First-principles data

PdS2Br6 (C2); DFT-HSE06; theoretical min. direct gap 2.58 eV
ordered Ga2Se0.5S2.5 (Pmm2); DFT-HSE06; theoretical min. direct gap 1.82 eV
SrBiO2I (C2/m); DFT-HSE06; theoretical min. direct gap 4.12 eV
GeI3Tl (Pnma); DFT-HSE06; theoretical min. direct gap 2.56 eV
ordered Ga0.5Al0.5Te (Pmn2_1); DFT-HSE06; theoretical min. direct gap 2.01 eV
Ca2MgP2 (Pnma); DFT-HSE06; theoretical min. direct gap 2.07 eV
Br5HTl2V2 (Cm); r2SCAN+U+rVV10; theoretical min. direct gap 2.46 eV
F3ITi (Cmcm); DFT-HSE06; theoretical min. direct gap 0.90 eV
I10Nb9O18 (C2/m); DFT-HSE06; theoretical min. direct gap 1.39 eV
K2NaS3Sb (Cmc2_1); DFT-HSE06; theoretical min. direct gap 3.47 eV
Lu2ZnZrO6 (Cmc21); DFT-HSE06; theoretical min. direct gap 5.28 eV; volumetric mass density 8.27 g cm⁻³; E_hull (compound itself excluded from the hull) 30 meV atom⁻¹
CuVF7 (C2/m); r2SCAN+U; theoretical min. direct gap 1.73 eV